Cs6AgAu3I2 (space group C2, monoclinic) by r2SCAN → formation energy referenced to the C2/c phases of Cs3Au2I and Cs3Ag2I 0.531 meV/atom